{"formula": "Cr4Ir5Zn", "sg": "P4/mmm", "xc": "DFT-r2SCAN", "ρλ product along the least favorable axis [×10⁻¹⁶ Ω m²]": 23.4}
{"formula": "SrMoF6", "sg": "R-3", "xc": "r2SCAN+U", "bandgap pressure coefficient α_P [meV/GPa]": 43.2, "calculated band-gap deformation potential dE_g/d ln V [eV]": -0.17, "calculated slope of the minimum direct gap vs. ln(V/V_0) [eV]": -0.16, "d ln M/d ln V": -0.01, "bulk modulus [GPa]": 3.8}
{"formula": "KTlUCl6", "sg": "P-31c", "xc": "r2SCAN+U", "nearest-neighbour bond length d(U–Cl) [angstrom]": 2.64, "nearest-neighbour bond length d(K–Cl) [angstrom]": 3.14, "nearest-neighbour bond length d(Tl–Cl) [angstrom]": 3.23}
{"formula": "Ca2MgGe2", "sg": "P4/mbm", "xc": "DFT-r2SCAN", "Mg quadrupolar coupling magnitude [MHz]": 6.78, "Mg NQR frequency ν_NQR (highest line) [MHz]": 2.03, "principal component of the electric field gradient at the germanium site [×10²¹ V/m²]": -8.97, "EFG asymmetry (Ge)": 0.40, "Ge quadrupolar coupling magnitude [MHz]": 42.5, "Ge NQR frequency ν_NQR (highest line) [MHz]": 6.99}
{"formula": "Y4GeAsTe2", "sg": "P2/m", "xc": "r2SCAN+rVV10", "nearest-neighbour bond length d(Y–Ge) [angstrom]": 2.86, "nearest-neighbour bond length d(Y–As) [angstrom]": 2.89, "nearest-neighbour bond length d(Y–Te) [angstrom]": 3.11}
{"formula": "Zr2NbMn9", "sg": "R-3m", "xc": "DFT-r2SCAN", "atomic volume [Å³ per atom]": 15.6}
{"formula": "MgAl2TeSe3", "sg": "P1", "xc": "r2SCAN+rVV10", "second-order elastic constant C45 [GPa]": -0.6, "second-order elastic constant C46 [GPa]": -0.7, "second-order elastic constant C56 [GPa]": 1.1}
{"formula": "NiRuGe2", "sg": "Pmc2_1", "xc": "DFT-r2SCAN", "mean Ni Bader volume [Å^3]": 12.0, "mean Ru Bader volume [Å^3]": 16.0, "mean Ge Bader volume [Å^3]": 14.0}